Computed values

Compound & Symmetry & Case & Method & Remark & Result \\
\hline
clean (111) surface of iridium & - & loss peak (mostly the Si-H stretch of SiH2 bonded to three Ir; the higher in wavenumber of 2 such) in the infrared difference spectrum (after less before, reacting groups only, field normal to the surface, 20 cm-1 line width) of the step SiH3* → SiH2* + H* (earlier: SiH4 dissociates at its bond to H), 1.0 nm² surface cell & r2SCAN+rVV10 & such values missed their lab check in r2SCAN+rVV10; one H had left the Si atom beforehand, which the equation doesn't show; the product may have lower forms & harm. freq. 2170 cm^-1 \\
hydroxylated monoclinic HfO2(-111), with 2.3 terminal OH and 2.3 bridging OH per nm² & - & band of the Mo-C stretch of C bonded to Mo and O (mixed with the skeletal bend at C bonded to Mo and O; the lower in wavenumber of 2 such; one mode per cell) at the reacting site after the step Mo(CO)6 → Mo(CO)5* + CO, 1.3 nm² cell & r2SCAN+rVV10 & such values missed their lab check in r2SCAN+rVV10; the product may have lower forms & harm. freq. 378 cm^-1; harmonic frequency of the deuterated isotopologue (D replacing H) 376 cm^-1 \\
clean (0001) surface of ruthenium & - & gain peak (mostly the antisymmetric C-H stretch of CH3 bonded to Si) in the infrared difference spectrum (after less before, reacting groups only, field normal to the surface, 20 cm-1 line width) of the step SiHMe3 → SiMe3* + H*, 1.0 nm² surface cell & r2SCAN+rVV10 & such values missed their lab check in r2SCAN+rVV10; the product may have lower forms & harm. freq. 3086 cm^-1 \\
α-cristobalite SiO2(101) with 4.9 single silanols per nm² & - & band of the Si-O stretch of O bonded to Hf and Si (one mode per cell) at the reacting site after the step O-H* + HfCp2Me2 → O-Hf(C5H5)2Me* + CH4, 1.6 nm² cell & PBEsol & such values missed their lab check in r2SCAN+rVV10; the product may have lower forms & harm. freq. 1013 cm^-1 \\
OH-terminated amorphous InGaZnO$_4$ (6.9 OH nm⁻²) & - & band of the O-H stretch of hydrogen-bonded OH bonded to Ga and In (one mode per cell) at the reacting site after the step O-MoO2Cl* + H2O → O-MoO2(OH)* + HCl (earlier: MoO2Cl2 binds at O-H and loses Cl as HCl), 1.2 nm² surface cell & r2SCAN+rVV10 & such values missed their lab check in r2SCAN+rVV10; one small patch, and a learned potential made the glass; the product may have lower forms & harm. freq. 3602 cm^-1; harmonic frequency of the deuterated isotopologue (D replacing H) 2624 cm^-1 \\
pristine anatase TiO$_2$(101) surface & - & band of the antisymmetric Mo-O stretch of O bonded to Mo and Ti (one mode per cell) at the reacting site after the step MoO2Cl* → MoO2* + Cl* (earlier: MoO2Cl2 dissociates at its bond to Cl), 1.2 nm² surface cell & PBEsol & such values missed their lab check in r2SCAN+rVV10; the product may have lower forms & harm. freq. 756 cm^-1 \\
clean (110) surface of molybdenum & - & gain peak (mostly the C-O stretch of O bonded to C and two Mo; the highest in wavenumber of 3 such) in the infrared difference spectrum (after less before, reacting groups only, field normal to the surface, 20 cm-1 line width) of the step Ru(dmbd)(CO)3 → Ru(dmbd)(CO)2* + CO* (dmbd = 2,3-dimethylbutadiene), 1.1 nm² surface cell & r2SCAN+rVV10 & such values missed their lab check in r2SCAN+rVV10; the product may have lower forms & harm. freq. 1343 cm^-1 \\
(0001) surface of β-Si$_3$N$_4$ bearing 6.0 NH$_2$ and 6.0 NH per square nanometer & - & band of the antisymmetric N-H stretch of NH2 bonded to Hf (2 modes per cell) at the reacting site after the step N-Hf(NH2)(NMe2)2* + NH3 → N-Hf(NH2)2(NMe2)* + HNMe2 (earlier: Hf(NMe2)4 binds at N-H and loses NMe2 as HNMe2, then NH3 replaces the grafted group's NMe2 with NH2, releasing HNMe2), 1.5 nm² surface cell & PBEsol & such values missed their lab check in r2SCAN+rVV10; another conformer than in r2SCAN+rVV10; the product may have lower forms & intensity-weighted ⟨ν̃_harm⟩ 3508 cm^-1 \\
α-gallium(III) nitride & - & $\mathrm{In_{Ga}}$-$\mathrm{Li_{Ga}}$ complex, charge -2, Cs symmetry, local vibrational mode: the 2nd highest of 9, mostly of atoms other than the defect's Li & HSE06 at r2SCAN's lattice & may lie within the host's longitudinal optical band & harm. freq. 763 cm^-1 \\
otherwise H-saturated Si(110) surface & - & band of the Si-H stretch of SiH bonded to Ge and two Si (2 modes per cell) at the reacting site after the step Si2H6(g) → Si2H5* + H* (at two bonded surface atoms (bare Si and bare Ge)), 1.3 nm² surface cell & PBEsol & the product may have lower forms & intensity-weighted ⟨ν̃_harm⟩ 2082 cm^-1 \\
hydroxylated α-Al2O3(0001), with 15.3 bridging OH per nm² & - & band of the rock of CH3 bonded to Si (mixed with the antisymmetric Si-C stretch of CH3 bonded to Si; Al-O stretch of OH bonded to two Al; the 3rd highest in wavenumber of 3 such; 2 modes per cell) at the reacting site after the step O-H* + SiMe3(NMe2) → O-SiMe3* + HNMe2, 1.4 nm² cell & r2SCAN+rVV10 & such values missed their lab check in r2SCAN+rVV10; the product may have lower forms & intensity-weighted ⟨ν̃_harm⟩ 660 cm^-1; harmonic frequency of the deuterated isotopologue (D replacing H) 511 cm^-1 \\
zinc-blende gallium(III) arsenide & - & $\mathrm{As_{Ga}}$-$\mathrm{C_{As}}$ complex, charge +1, C3v symmetry, local vibrational mode: the highest of 2, 2-fold degenerate & RPBE at r2SCAN's lattice & - & harmonic wavenumber for a supercell of 64 lattice sites with single-k-point sampling 526 cm^-1 \\
zinc-blende InP & F-43m & P on In's site, charge +1, Td symmetry, local vibrational mode: the highest of 4, mostly of atoms other than the defect's P, 2-fold degenerate, in a phonon gap & RPBE at r2SCAN's lattice & its lab check passed, but had no case like this; the structure changed as it relaxed; the cell may be too small & harmonic wavenumber for a supercell of 64 lattice sites with single-k-point sampling 282 cm^-1 \\
3C-SiC & F-43m & N on C's site next to interstitial H, 3C polytype, charge 0, C2v symmetry, local vibrational mode: the 3rd highest of 4 & r2SCAN & - & harm. freq. 1369 cm^-1; harmonic LVM frequency ω after D-for-H substitution at the defect 1021 cm^-1 \\
wurtzite AlN & P63mc & B on Al's site next to Sc on Al's site, charge +1, Cs symmetry, local vibrational mode: the 2nd highest of 2 & HSE06 at r2SCAN's lattice & - & harm. freq. 990 cm^-1 \\
zinc-blende gallium(III) phosphide & No. 216 & $\mathrm{Te_{P}}$-$\mathrm{H_{i}}$ complex, charge 0, C3v symmetry, local vibrational mode: the 2nd highest of 2, a bend or wag of H across its bond to Ga, 2-fold degenerate & RPBE at r2SCAN's lattice & the cell may be too small & harmonic wavenumber for a supercell of 64 lattice sites with single-k-point sampling 813 cm^-1 \\
rhombohedral lanthanum aluminum oxide & No. 167 & $\mathrm{H_{i}}$-$\mathrm{H_{i}}$ complex, charge 0, Ci symmetry, local vibrational mode: the 3rd highest of 5, mainly a rattling of the whole H2 molecule & HSE06 at r2SCAN's lattice & - & harm. freq. 1391 cm^-1 \\
zinc-blende ZnSe & F-43m & Al on Zn's site next to Li on Zn's site, charge 0, Cs symmetry, local vibrational mode: the highest of 6, mainly a stretch of Se-Li & r2SCAN & - & harm. freq. 394 cm^-1; harmonic wavenumber for a supercell of 64 lattice sites with single-k-point sampling 406 cm^-1; harmonic vibrational wavenumber after ⁷Li → ⁶Li substitution of the defect Li atom 424 cm^-1 \\
hydroxylated ($\bar{1}$11) surface of monoclinic ZrO$_2$ with 4.5 bridging OH groups per nm² & - & band of the O-H stretch of hydrogen-bonded OH bonded to two Zr (one mode per cell) at the reacting site before the step O-H* + O-HfCl3* → (O)2HfCl2* + HCl (earlier: HfCl4 binds at O-H and loses Cl as HCl), 1.3 nm² surface cell & r2SCAN+rVV10 & such values missed their lab check in r2SCAN+rVV10 & harm. freq. 3635 cm^-1; harmonic frequency of the deuterated isotopologue (D replacing H) 2646 cm^-1 \\